DFT results

Mo(CO)6 adsorbed on amorphous Si3N4 with 4.3 NH2 and 4.3 NH per nm² (coverage 0.86 per nm², reacted: MoC6H2NO6 (with NH2 from the surface, on Si)) was studied in rev-vdW-DF2//r²SCAN+rVV10 (remark: not checked against measurements; one small patch, and a learned potential made the glass; the surface is metastable, as it has a lower form; other products may be lower), where its ΔE_ads, reactive, from the gas phase (exothermic < 0) equals -0.49 eV.
HfCl4/GaAs(110)-(OH,H) with one OH on every top Ga and one H on every top As (coverage 0.74 per nm², reacted: split into HfCl3 (on O) and Cl (on Ga), 1 Hf-Cl bond opened) was studied in rev-vdW-DF2//r²SCAN+rVV10 (remark: not checked against measurements; the surface is metastable, as it has a lower form; other products may be lower), where its ΔE_ads, reactive, from the gas phase (exothermic < 0) equals -1.85 eV.
SiH2(NEt2)2 adsorbed on hydroxylated anatase TiO2(001), with 4.7 terminal OH per nm² (coverage 0.39 per nm², reacted: its Si on 1 O, rearranged, and in the adsorbate 1 Si-H bond opened and 1 N-H bond formed, and in the surface 1 O-H bond opened and 1 O-H bond formed) was studied in RPBE-D3//r²SCAN+rVV10 (remark: not checked against measurements; electrons probably enter the slab's conduction band, so it's sensitive to the cell and method; the real surface's reconstruction is left out; other products may be lower), where its ΔE_ads, reactive, from the gas phase (exothermic < 0) equals -1.79 eV.
Within vdW-DF2, tricarbonyl(1,3-cyclohexadiene)ruthenium adsorbed on bare Cu(111) (coverage 1.14 per nm², reacted: split into RuC8H8O2 (on Cu) and CO (on Cu), 1 Ru-C bond opened) (remark: the same calculation in r2SCAN+rVV10 missed its lab check; other products may be lower) is found to have a ΔE_ads, reactive, from the gas phase (exothermic < 0) of -0.27 eV.
Within r²SCAN+rVV10, TaF5 adsorbed on the bare (110) facet of W (coverage 0.88 per nm², reacted: split into TaF4 (on W) and F (on W), 1 Ta-F bond opened) (remark: this method missed its lab check; counts from the monomer, though the vapour can be largely dimers; other products may be lower) is found to have a ΔE_ads, reactive, from the gas phase (exothermic < 0) of -2.82 eV.
NF3 adsorbed on bare monoclinic HfO2(-111) (coverage 0.76 per nm², reacted: split into NO (with O from the surface, unbound) and 3 × F (on Hf), 3 F-N bonds opened) was studied in HSE06-D3//r²SCAN+rVV10 (remark: not checked against measurements; other products may be lower), where its ΔE_ads, reactive, from the gas phase (exothermic < 0) equals -5.81 eV.
F2 on clean monoclinic ZrO2(-111) (coverage 0.75 per nm², reacted: split into 2 × F (on Zr), 1 F-F bond opened) was studied in r²SCAN+rVV10 in VASP (remark: not checked against measurements), where its ΔE_ads, reactive, from the gas phase (exothermic < 0) equals -4.48 eV.
Within vdW-DF2, HBr adsorbed on the bare (111) facet of Rh (coverage 1.01 per nm², reacted: split into Br (on Rh) and H (on Rh), 1 Br-H bond opened) (remark: the same calculation in r2SCAN+rVV10 missed its lab check; other products may be lower) is found to have a ΔE_ads, reactive, from the gas phase (exothermic < 0) of -1.60 eV.
H2O2/TiN(100), clean surface (coverage 0.86 per nm², reacted: split into 2 × OH (on Ti), 1 O-O bond opened) was studied in vdW-DF2 (remark: the same calculation in r2SCAN+rVV10 missed its lab check; other products may be lower), where its ΔE_ads, reactive, from the gas phase (exothermic < 0) equals -5.89 eV.
RuO4 adsorbed on CH3-terminated Si(111), with one CH3 on each top Si atom (coverage 0.87 per nm², reacted: split into RuOH (with H from the surface, on C) and 3 × O (on Si), 3 Ru-O bonds opened) was studied in HSE06-D3//r²SCAN+rVV10 (remark: not checked against measurements; other products may be lower), where its ΔE_ads, reactive, from the gas phase (exothermic < 0) equals -5.69 eV.
Within rev-vdW-DF2, TiBr4 adsorbed on bare Mo(110) (coverage 0.89 per nm², reacted: split into TiBr2 (on Mo) and 2 × Br (on Mo), 2 Br-Ti bonds opened) (remark: the same calculation in r2SCAN+rVV10 missed its lab check; other products may be lower) is found to have a ΔE_ads, reactive, from the gas phase (exothermic < 0) of -4.42 eV.
Within rev-vdW-DF2, HfCp2Cl2 adsorbed on bare RuO2(110) (coverage 0.85 per nm², reacted: split into HfC10H10Cl (on O and Ru) and Cl (on Ru), 2 Hf-C and 1 Hf-Cl bonds opened) (remark: the same calculation in r2SCAN+rVV10 missed its lab check; other products may be lower) is found to have a ΔE_ads, reactive, from the gas phase (exothermic < 0) of -2.62 eV.
AlEt3 adsorbed on bare β-Ga2O3(010) (coverage 0.73 per nm², reacted: split into AlC4H10 (on Ga and O) and C2H5 (on Ga), 1 Al-C bond opened) was studied in HSE06-D3//r²SCAN+rVV10 (remark: not checked against measurements; counts from the monomer, though the vapour can be largely dimers; the surface is metastable, as it has a lower form; other products may be lower), where its ΔE_ads, reactive, from the gas phase (exothermic < 0) equals -5.25 eV.
COS adsorbed on the bare (111) facet of Ir (coverage 0.98 per nm², reacted: split into CO (on Ir) and S (on Ir), 1 S-C bond opened) was studied in r²SCAN+rVV10 (remark: this method missed its lab check; other products may be lower), where its ΔE_ads, reactive, from the gas phase (exothermic < 0) equals -4.16 eV.
Within rev-vdW-DF2//r²SCAN+rVV10, HCl adsorbed on AlN(0001), with NH2 on three in four of the top Al atoms and NH3 on the rest (coverage 1.00 per nm², reacted: split into Cl (unbound) and H (on N), 1 Cl-H bond opened) (remark: not checked against measurements; the slab has an unscreened polarization field; other products may be lower) is found to have a ΔE_ads, reactive, from the gas phase (exothermic < 0) of -1.09 eV.
WOCl4 adsorbed on the bare (0001) facet of Co (coverage 1.19 per nm², reacted: split into WOCl3 (on Co) and Cl (on Co), 1 W-Cl bond opened) was studied in r²SCAN+rVV10 (remark: this method missed its lab check; other products may be lower), where its ΔE_ads, reactive, from the gas phase (exothermic < 0) equals -4.00 eV.
B2H6 adsorption on hydroxylated hexagonal La2O3(0001), OH coverage 10.0 nm⁻² (coverage 0.83 per nm², reacted: 1 of its B on 1 O, 1 of its H on 1 La, rearranged, and in the adsorbate 1 B-H bond opened, and in the surface 1 O-H bond opened and 1 O-H bond formed) was studied in rev-vdW-DF2//r²SCAN+rVV10 (remark: not checked against measurements; one of several forms of this termination; the surface is metastable, as it has a lower form; other products may be lower), where its ΔE_ads, reactive, from the gas phase (exothermic < 0) equals -1.65 eV.
SF6 adsorbed on bare bixbyite Y2O3(111) (coverage 0.52 per nm², reacted: split into SF4 (on Y) and 2 × F (on Y), 2 S-F bonds opened) was studied in rev-vdW-DF2//r²SCAN+rVV10 (remark: not checked against measurements; other products may be lower), where its ΔE_ads, reactive, from the gas phase (exothermic < 0) equals -2.01 eV.
CO adsorbed on hydroxylated wurtzite ZnO(10-10), with 3.0 terminal OH, 3.0 bridging OH and 3.0 H2O per nm² (coverage 0.75 per nm², reacted: CHO2 (with OH from the surface, on Zn)) was studied in HSE06-D3//r²SCAN+rVV10 (remark: not checked against measurements; other products may be lower), where its ΔE_ads, reactive, from the gas phase (exothermic < 0) equals -0.34 eV.
Within r²SCAN+rVV10, tBuOH adsorbed on Si0.5Ge0.5(100)-(2×1), with one H on each dimer atom (coverage 0.82 per nm², reacted: split into C4H9O (on Si) and H (on Ge), 1 O-H bond opened) (remark: not checked against measurements; one random arrangement of the alloy; other products may be lower) is found to have a ΔE_ads, reactive, from the gas phase (exothermic < 0) of -0.93 eV.
Within r²SCAN+rVV10, Cl2 adsorbed on the bare (110) facet of Ta (coverage 0.81 per nm², reacted: split into 2 × Cl (on Ta), 1 Cl-Cl bond opened) (remark: this method missed its lab check) is found to have a ΔE_ads, reactive, from the gas phase (exothermic < 0) of -7.43 eV.
N-adsorbed freestanding monolayer WS2 (coverage 0.72 per nm², reacted: NS (with S from the surface, on W)) was studied in HSE06-D3//r²SCAN+rVV10 (remark: not checked against measurements; other products may be lower), where its ΔE_ads, reactive, from the gas phase (exothermic < 0) equals -2.52 eV.
Within HSE06-D3//r²SCAN+rVV10, O2 on am-SiO2 with a surface Si-CH3 concentration of 4.1×10¹⁴ cm⁻² (coverage 0.69 per nm², reacted: CH3O2 (with CH3 from the surface, on Si)) (remark: not checked against measurements; one small patch, and a learned potential made the glass; other products may be lower) is found to have a ΔE_ads, reactive, from the gas phase (exothermic < 0) of -1.55 eV.
MeSO3H adsorbed on amorphous Al2O3 with 7.2 OH per nm² (coverage 0.90 per nm², reacted: split into CH3SO3 (on Al) and H (on O), 1 O-H bond opened) was studied in r²SCAN+rVV10 (remark: not checked against measurements; one small patch, and a learned potential made the glass; the surface is metastable, as it has a lower form; other products may be lower), where its ΔE_ads, reactive, from the gas phase (exothermic < 0) equals -2.24 eV.
AlCl3 adsorbed on hydroxylated bixbyite In2O3(111), with 3.4 bridging OH per nm² (coverage 0.56 per nm², reacted: split into AlCl2 (on O) and Cl (on In), 1 Al-Cl bond opened) was studied in ωB97M-V//r²SCAN+rVV10 (remark: not checked against measurements; counts from the monomer, though the vapour can be largely dimers; other products may be lower), where its ΔE_ads, reactive, from the gas phase (exothermic < 0) equals -3.81 eV.
SiMe3(NHSiMe3) adsorbed on bare monoclinic WO3(001) (coverage 0.92 per nm², reacted: split into Si2C5H16N (on O) and CH3O (with O from the surface, unbound), 1 Si-C bond opened) was studied in RPBE-D3//r²SCAN+rVV10 (remark: not checked against measurements; electrons probably enter the slab's conduction band, so it's sensitive to the cell and method; other products may be lower), where its ΔE_ads, reactive, from the gas phase (exothermic < 0) equals -1.19 eV.
F2 on the fully Si–H terminated 4H-SiC(0001) surface (coverage 1.02 per nm², reacted: split into F (on Si) and HF (with H from the surface, unbound), 1 F-F bond opened) was studied in r²SCAN+rVV10 (remark: not checked against measurements; other products may be lower), where its ΔE_ads, reactive, from the gas phase (exothermic < 0) equals -7.27 eV.
Within r²SCAN+rVV10, HfCp2Cl2 adsorbed on bare Ru(0001) (coverage 0.99 per nm², reacted: split into HfC10H10Cl (on Ru) and Cl (on Ru), 1 Hf-Cl bond opened) (remark: this method missed its lab check; other products may be lower) is found to have a ΔE_ads, reactive, from the gas phase (exothermic < 0) of -2.76 eV.
HCl adsorbed on bare C(100)-(2×1), symmetric-dimer reconstruction (coverage 0.99 per nm², reacted: split into Cl (on C) and H (on C), 1 Cl-H bond opened) was studied in r²SCAN+rVV10 (remark: this method missed its lab check; other products may be lower), where its ΔE_ads, reactive, from the gas phase (exothermic < 0) equals -2.95 eV.
Ta(NMe2)5 adsorbed on bare amorphous InGaZnO4 (coverage 0.86 per nm², reacted: split into TaC8H24N4 (on Ga and O) and C2H6N (on Ga), 1 Ta-N bond opened) was studied in rev-vdW-DF2//r²SCAN+rVV10 (remark: not checked against measurements; one small patch, and a learned potential made the glass; other products may be lower), where its ΔE_ads, reactive, from the gas phase (exothermic < 0) equals -3.07 eV.
InMe3 adsorbed on Ge(100)-(2×1), with one OH and one H on each dimer, and every OH on the same side of the row (coverage 0.78 per nm², reacted: split into InC2H6 (on O) and CH3 (on Ge), 1 In-C bond opened) was studied in RPBE-D3//r²SCAN+rVV10 (remark: not checked against measurements; other products may be lower), where its ΔE_ads, reactive, from the gas phase (exothermic < 0) equals -1.19 eV.
Within vdW-DF2, AlMe3 adsorbed on bare CoSi2(111), ending in a Si-Co-Si trilayer (coverage 0.91 per nm², reacted: split into AlCH3 (on Co and Si) and 2 × CH3 (on Si), 2 Al-C bonds opened) (remark: not checked against measurements; counts from the monomer, though the vapour can be largely dimers; other products may be lower) is found to have a ΔE_ads, reactive, from the gas phase (exothermic < 0) of -1.75 eV.